First-principles data

TaWSi, (010) film, about 9 Å thick ({100} on the underlying tetragonal axes), with Nb for the outermost Ta | DFT (PBEsol) | vacuum work function: 3.99 eV
(101)-oriented tetragonal praseodymium oxytelluride surface in I4/mmm, No. 139, d_slab = 7.6 Å | DFT (PBEsol) | vacuum work function: 2.16 eV
La5SiTe4 in I4/m, (110) surface, 14.2 Å film | TM | vacuum work function: 2.90 eV
In2AlNP2 in Imm2, (010) surface, 9.8 Å film | DFT-LDA | vacuum work function: 4.73 eV
MgZrPdAg in F-43m, (110) surface, 18.6 Å film | DFT (PBEsol) | vacuum work function: 3.94 eV
Ta10Nb, slab model of the (001) surface, film thickness ~7 Å, {510}-oriented with respect to the parent cubic axes, Ti in place of the outermost Ta | vdW-DF3-opt1 | vacuum work function: 3.72 eV
(110)-oriented monoclinic Ba2Ca3Ag2 surface in C2/m, No. 12, d_slab = 8.4 Å | r2SCAN+SOC | vacuum work function: 2.52 eV
RbCo3O6 in C2/m, (010) surface, 16.8 Å film | HSE06 hybrid DFT (remark: doubtful) | vacuum work function: 5.66 eV
(001)-oriented orthorhombic AgAsS surface in Pnma, No. 62, d_slab = 14.8 Å | HLE17 | vacuum work function: 5.87 eV
(0001)-oriented hexagonal Au3Cu3Ga surface in P63/m, No. 176, d_slab = 11.2 Å | BLYP | vacuum work function: 4.70 eV
(110)-oriented tetragonal AuAg5 surface in P4/mmm, No. 123, d_slab = 4.1 Å | r2SCAN+SOC (remark: doubtful) | vacuum work function: 4.54 eV
(111)-oriented Cu3Au-type Pt3In surface, d_slab = 6.9 Å | r2SCAN+D3(BJ)+SOC | vacuum work function: 4.98 eV